Simulation summary

r2SCAN+U predicts that TiWO4 in Cmmm has a linear pressure coefficient of Eg of -5.2 meV/GPa, a calculated band gap volume deformation potential of 1.33 eV, a calculated direct band gap deformation potential ∂Eg,dir/∂ln V of 1.00 eV, a logarithmic volume derivative of the magnetic moment of 0.51 and a bulk modulus under hydrostatic loading of 254 GPa.
r2SCAN meta-GGA predicts that Ag6SeS2 in C2/m has a linear pressure coefficient of Eg of -76.9 meV/GPa, a calculated band gap volume deformation potential of 1.75 eV, a calculated direct band gap deformation potential ∂Eg,dir/∂ln V of 1.51 eV and a bulk modulus under hydrostatic loading of 22.8 GPa.
r2SCAN+rVV10 gives InPSeS₃ in P1, no. 1 a linear pressure coefficient of Eg of -74.7 meV/GPa, a calculated band gap volume deformation potential of 1.86 eV, a calculated direct band gap deformation potential ∂Eg,dir/∂ln V of -0.01 eV and a bulk modulus under hydrostatic loading of 24.8 GPa.
r2SCAN meta-GGA predicts that CsWO2F3 in Imma has a linear pressure coefficient of Eg of 20.6 meV/GPa, a calculated band gap volume deformation potential of -0.45 eV, a calculated direct band gap deformation potential ∂Eg,dir/∂ln V of -0.51 eV and a bulk modulus under hydrostatic loading of 21.9 GPa.
r2SCAN meta-GGA gives Al₃LuC₃ in P6₃/mmc, no. 194 a linear pressure coefficient of Eg of -12.5 meV/GPa, a calculated band gap volume deformation potential of 2.15 eV, a calculated direct band gap deformation potential ∂Eg,dir/∂ln V of 1.60 eV and a bulk modulus under hydrostatic loading of 172 GPa.
r2SCAN+rVV10 predicts that C₄H₁₀BClN₂O in P1̄, no. 2 has a linear pressure coefficient of Eg of -148 meV/GPa, a calculated band gap volume deformation potential of 1.56 eV, a calculated direct band gap deformation potential ∂Eg,dir/∂ln V of 2.10 eV and a bulk modulus under hydrostatic loading of 10.6 GPa.
r2SCAN meta-GGA predicts that Mg6PdO8 in Fm-3m has a linear pressure coefficient of Eg of 3.8 meV/GPa, a calculated band gap volume deformation potential of -0.56 eV, a calculated direct band gap deformation potential ∂Eg,dir/∂ln V of -0.56 eV and a bulk modulus under hydrostatic loading of 147 GPa.
r2SCAN+rVV10 predicts that C₁₃H₁₀Br₂FNO in P1̄, no. 2 has a linear pressure coefficient of Eg of 19.4 meV/GPa, a calculated band gap volume deformation potential of -0.24 eV, a calculated direct band gap deformation potential ∂Eg,dir/∂ln V of -0.39 eV and a bulk modulus under hydrostatic loading of 12.1 GPa.
r2SCAN meta-GGA predicts that KAlF4 in P4/mmm has a linear pressure coefficient of Eg of 80.8 meV/GPa, a calculated band gap volume deformation potential of -5.24 eV, a calculated direct band gap deformation potential ∂Eg,dir/∂ln V of -5.77 eV and a bulk modulus under hydrostatic loading of 64.9 GPa.
r2SCAN+rVV10 gives Ba2ZrOSe3 in Immm a linear pressure coefficient of Eg of -14.1 meV/GPa, a calculated band gap volume deformation potential of 0.93 eV, a calculated direct band gap deformation potential ∂Eg,dir/∂ln V of 0.93 eV and a bulk modulus under hydrostatic loading of 66.4 GPa.
r2SCAN meta-GGA gives BaPd2O3 in I41/amd a linear pressure coefficient of Eg of 35.1 meV/GPa, a calculated band gap volume deformation potential of -3.61 eV, a calculated direct band gap deformation potential ∂Eg,dir/∂ln V of -4.19 eV and a bulk modulus under hydrostatic loading of 103 GPa.
r2SCAN+U predicts that SrCaMnNbO6 in I-4m2 has a linear pressure coefficient of Eg of -15.6 meV/GPa, a calculated band gap volume deformation potential of 2.55 eV, a calculated direct band gap deformation potential ∂Eg,dir/∂ln V of 2.11 eV, a logarithmic volume derivative of the magnetic moment of 0.21 and a bulk modulus under hydrostatic loading of 164 GPa.